DFT results

r2SCAN predicts that the LiMgMnIn13GaAs16(011) surface [C2, no. 5] has a r2SCAN E_ads(H2O, molecular) of -1.12 eV.